Q: What does r²SCAN, averaged at 300 K, over all directions give for TbOBr (R-3m, no. 166)?
A: The mean hole effective mass m<sub>h</sub>* is 1.02 m₀.

Task: estimate the DFT-r2SCAN result for HgCd<sub>2</sub>O<sub>3</sub> (C2/m, no. 12).
Answer: modulus of rigidity (G) 20 GPa and Young's modulus 56 GPa

Q: What does the study of adsorption in HSE06+D4 (starting from r²SCAN's structures) give for a (130)-oriented surface of ThHf<sub>4</sub>N<sub>6</sub> (Cmcm, no. 63)?
A: The E<sub>ads</sub> of CO (HSE06+D4) is -1.58 eV.

Q: What does DFT-r2SCAN give for Li3ScBi2 (P-3m1)?
A: The computed E<sub>g</sub> is 0.00 eV.

Task: estimate the the study of doping limits (r²SCAN+rVV10, against HSE06's band edges) result for ordered Mg<sub>0.2</sub>Hg<sub>0.8</sub>Te (I-4m2, no. 119).
Answer: n-type Fermi-level limit below E<sub>C</sub> -0.42 eV and VBM-referenced Fermi energy at the hole-doping limit -0.12 eV

Task: estimate the DFT-r2SCAN result for Sc<sub>2</sub>GeO<sub>5</sub> (C2/c, no. 15).
Answer: elongation of the equilibrium morphology 1.07, particle flatness (Wulff model) 1.09, percentage of total facet area from the dominant form in the equilibrium morphology 30 %, weighted surface energy of the Wulff shape 1.206 J/m², formation energy of a 5 nm nanoparticle -2.994 eV/atom and sphericity of the Wulff shape 0.92

Task: estimate the DFT-r2SCAN result for the (111) surface of Ag16Cu8OsO4(PO4)7 (P1).
Answer: surface energy 0.44 J/m²

Q: What does DFT-r2SCAN give for V<sub>2</sub>PtC (P6<sub>3</sub>/mmc, no. 194)?
A: The mass density is 10.96 g cm⁻³, the decomposition energy (negative if stable) is 21 meV per atom, the atomisation energy per atom is 6.30 eV/atom and the electronic DOS g(E<sub>F</sub>) is 0.56 per eV per atom.